r2SCAN+U run on monoclinic CuAg3F6 (P2_1/c) finished: V/N = 13.4 Å³ per atom
r2SCAN+rVV10 run on Ni2VSe4 (P-42m) finished: D(EF) = 0.12 per eV per atom
r²SCAN run on orthorhombic ScHoS3 (Pnma) finished: single-crystal elastic constant C44 = 22.1 GPa, single-crystal elastic constant C55 = 51.4 GPa, single-crystal elastic constant C66 = 48.0 GPa
r²SCAN run on triclinic BaGeB2S6 (P1) finished: single-crystal elastic constant C24 = 6.4 GPa, single-crystal elastic constant C25 = 1.6 GPa, single-crystal elastic constant C26 = 3.7 GPa, single-crystal elastic constant C34 = 5.9 GPa, single-crystal elastic constant C35 = -4.8 GPa, single-crystal elastic constant C36 = 1.6 GPa
r²SCAN run on orthorhombic ordered Mg1.5Zn4.5Au (Immm) finished: optical reflectivity R at 450 nm = 72 %, optical reflectivity R at 550 nm = 75 %, optical reflectivity R at 633 nm = 76 %, optical reflectivity R at 650 nm = 76 %
r2SCAN+U run on triclinic NiNa4PoO6 (P-1) finished: principal EFG component Vzz at the Ni site = 1.23 ×10²¹ V/m², EFG asymmetry (Ni) = 0.66, absolute value of the nuclear quadrupole coupling constant of nickel = 4.80 MHz, highest NQR transition frequency for Ni = 2.57 MHz, principal EFG component Vzz at the Po site = -4.80 ×10²¹ V/m², EFG asymmetry (Po) = 0.37
r2SCAN+U run on orthorhombic Cu2F3 (Imm2) finished: avg. Bader vol. (Cu) = 10.6 Å³, avg. Bader vol. (F) = 13.3 Å³
r²SCAN run on BaIr2Sn4 (Pnma) finished: Ba 5p orbital occupancy per atom = 5.9, centre of gravity of the occupied Ba 5p states with respect to the Fermi energy = -13.32 eV, Ir 5d orbital occupancy per atom = 8.2, centre of gravity of the occupied Ir 5d states with respect to the Fermi energy = -2.45 eV, Sn 5s orbital occupancy per atom = 1.5, centre of gravity of the occupied Sn 5s states with respect to the Fermi energy = -7.32 eV
r²SCAN run on tetragonal Pd3Hf2Sc (P4/mmm) finished: formation enthalpy = -0.70 eV/atom
r2SCAN+U run on monoclinic Al2MnCuBa2F14 (C2/c) finished: width of the fully spin-polarized energy window below the VBM = 0.79 eV, opposite-spin conduction band edge above the CBM = 3.98 eV
r²SCAN run on tetragonal Sn4IrMg (I4/mcm) finished: optical absorption per unit volume of a small spherical particle in water between 400 and 700 nm = 11 μm²/μm³, optical absorption per unit volume of a small spherical particle in water between 700 and 1350 nm = 3.3 μm²/μm³
r2SCAN+rVV10 run on triclinic C18H14BrNO2 (P-1) finished: avg. Bader vol. (C) = 10.2 Å³, avg. Bader vol. (H) = 6.6 Å³, avg. Bader vol. (O) = 13.9 Å³, avg. Bader vol. (N) = 16.4 Å³, avg. Bader vol. (Br) = 36.4 Å³